Computed values

With r2SCAN with HSE06 band edges, we obtain for the point defect P_Si in orthorhombic Si2ON2 in No. 36 (remark: an unsure finite-size correction; this method missed its lab check on levels) a 0–0 transition energy for hole capture starting from charge state -3 of 5.43 eV, a lattice reorganization energy λ (h⁺ capture, initial q = -3) of 1.26 eV, a ⟨ħω⟩ (h⁺ capture, initial q = -3) of 69 meV, a lower bound on the HR factor for hole capture at charge -3 of 18.2, a classical barrier ΔEb for non-radiative hole capture in the -3 charge state of 3.45 eV and an emission linewidth at 300 K for hole capture by the -3 charge state of 0.74 eV.
With LAK on r2SCAN geometries, we obtain for GaN (P63mc) with Y on 1.39% of the Ga sites (6.1×10²⁰ cm⁻³) (periodic array of neutral dopants, at the undoped r2SCAN lattice, no spin-orbit coupling) (remark: not checked against measurements) a center of gravity of the yttrium d level in the conduction band referenced to the valence band maximum of 5.54 eV, a lower edge of the resonant Y d level in the CB with respect to the VBM of 5.38 eV, an upper edge of the yttrium d resonance in the conduction band with respect to the valence-band maximum of 5.67 eV, an Y d-level filling in the conduction band of 0.0 % and a percentage yttrium character of the resonant Y d level in the conduction band of 34 %.
Calculations on the product complex of the gas-phase protolysis Co(EtCp)2 + HI → Co(EtCp)I + EtCpH (doublet; EtCpH: 1-ethylcyclopentadiene) with ωB97X-D3(BJ) yield a Co–C separation for the bond that undergoes scission in the reaction of 2.11 Å, a Co-C Mayer bond order (bond broken by the reaction) of 1.06, a H–I separation for the bond that undergoes scission in the reaction of 5.24 Å, a H-I Mayer bond order (bond broken by the reaction) of 0.00, a Co-I bond distance (bond that forms during the reaction) of 2.50 Å and a Mayer bond order of the new Co–I bond made by the reaction of 0.95.
With r2SCAN ΔSCF on r2SCAN+rVV10 geometries, we obtain for a surface Al atom (bonded to 3 N, and to Cl of the adsorbate; 1.8 Å below the adsorbate-free surface's top heavy atom) beside intact adsorbed SiMe3Cl on AlN(0001) with 75% F coverage relative to the top-layer Al sites (adsorption density 1.00 nm⁻²) (remark: its lab check passed, but had no case like this; the slab has an unscreened polarization field; the slab's own field lowers the top's lines by roughly 0.55 eV against the substrate's; at best metastable, as a reacted form is lower; a bond of the surface opens) an Al 2p3/2 core-level shift with respect to the substrate line of 0.48 eV and an Al 2p3/2 core-level shift excluding final-state screening, relative to the same line of the substrate of 0.40 eV.
With HISS, we obtain for the point defect B_C in 3C-SiC in No. 216 (spin state with total moment 1 μB for defect charge 0 and 0 μB for defect charge -1) (remark: such values missed their lab check) an E(q = 0, Req of q = -1) − E(q = 0, Req of q = 0) of 0.46 eV, a Huang–Rhys factor S for relaxation in charge state 0 from the geometry of charge state -1 of 6.3, an energy of the effective phonon mode at charge 0, 1D configuration coordinate for the 0/-1 transition of 67 meV, an E(q = -1, Req of q = 0) − E(q = -1, Req of q = -1) of 0.54 eV, a Huang–Rhys factor S for relaxation in charge state -1 from the geometry of charge state 0 of 6.6 and an energy of the effective phonon mode at charge -1, 1D configuration coordinate for the 0/-1 transition of 77 meV.
Calculations on layered hexagonal GaN doped with 25 cat% Nd, held flat (stress-free, Ga36Nd12N48 SQS supercell, one configuration) with r2SCAN+rVV10 yield an ECN of Ga of 3.4, an average bond distance of Ga to its bonded neighbors of 1.956 Å, an ECN of Nd of 4.4, an average bond distance of Nd to its bonded neighbors of 2.336 Å, an ECN of N of 3.0 and an average bond distance of N to its bonded neighbors of 1.985 Å.
Calculations on an O atom (neighbours Ga at 1.86 Å (which has 4 O), Zn at 2.08 Å (4 O), In at 2.22 Å (4 O), In at 2.31 Å (6 O); 4.06 Å from the defect) at an O vacancy holding one H (charge 0; as H on metal; the missing O was bonded to 1 In and 3 Zn; nearest metals Zn at 1.8 Å, Zn at 2.3 Å, Zn at 2.3 Å, In at 3.1 Å and Zn at 3.6 Å) in non-crystalline In–Ga–Zn oxide with [In]:[Ga]:[Zn] = 2:1:2 with r2SCAN meta-GGA (remark: a learned potential made the glass; this form is never the stable one in HSE06) yield a s-channel spin population in the atom's projector augmented-wave sphere of 0.004 electrons and a p spin population ρp inside the atom's PAW sphere of 0.051 electrons.
Calculations on Al(CH3CH(CH2)CH3)3Cl* → Al(CH3CH(CH2)CH3)3* + Cl* on the Al-terminated RuAl(100) surface with RPBE//rev-vdW-DF2 (remark: this method puts whole depositions too far uphill) yield a ΔE_rxn (species adsorbed separately) of 0.17 eV.
Calculations on the surface reaction MoCl4_ads → MoCl3_ads + Cl_ads on Mo(110) with 10.7 × 10¹⁴ cm⁻² of preadsorbed CO (slab cell with a surface area of 1.12 nm²) with harmonic transition-state theory on r2SCAN+rVV10//rev-vdW-DF2 (remark: the same calculation in rev-vdW-DF2 missed its lab check on clean surfaces' barriers; the saddle has no imaginary mode on a rigid slab; may be too fast, as any rise to the separated fragments isn't counted) yield a log10 of the reactive sticking coefficient at 300 °C, neglecting site blocking by the layer of 0.0.
With HSE06 hybrid DFT, we obtain for the F_O-F_O associate in HfZrO4 in No. 7 (polar orthorhombic phase, Hf and Zr in alternate (001) planes, charge +1, spin 1/2, on the O site with 1 Hf and 2 Zr at a mean 2.11 Å and the O site with 2 Hf and 1 Zr at a mean 2.11 Å, about C1 symmetry, nucleus: F with 2 Hf at 2.14 to 2.28 Å and 1 Zr at 2.33 Å, part of the defect, 2.33 Å from the atom with the most spin) (remark: this charge is never the stable one; in a test radical the isotropic part was over 25% off the all-electron value) a Fermi contact hyperfine constant for ¹⁹F of 16.9 MHz and an axial component b of the fluorine-19 hyperfine interaction (A∥ = a_iso + 2b) of 4.10 MHz.
With PW6B95-D3(BJ)//ωB97X-D3(BJ), we obtain for the vapor-phase oxidative addition (OA) step Mo(CO)5 + H2S → MoH(SH)(CO)5 (remark: the same calculation in ωB97M-V missed its lab check on transition metals' reaction enthalpies; the path may end in a higher isomer of the product) a reaction enthalpy ΔHr (298 K) of -31.1 kJ mol⁻¹.
Calculations on a Si atom (bonded to 2 O at 1.61 to 1.62 Å, 1 Cl at 2.04 Å and 1 Si at 2.36 Å; bonded to the added Cl; 0.8 Å into the Si from the interface) at a regular Si-Si bond with added Cl (charge 0; spin moment 1 μB; 1.0 Å into the Si from the interface) in a stack of atomistic model 2 of SiO2 on the (001) surface of silicon with r2SCAN ΔSCF on HSE06 geometries (remark: atoms' shifts narrowly missed their lab check; one small model of the interface; the mean of any spin-split line; the named bond stays whole, and another breaks; the frozen core made Si's shifts 12% too large in test molecules) yield a Si 2p core-level shift relative to the same atom in the defect-free structure of 0.77 eV.